[LAK] Y2GaIn2As (space group Amm2), at 1 GPa: electronic DOS in a window of about ±0.2 eV centered on the Fermi energy = 0.288 states/eV per atom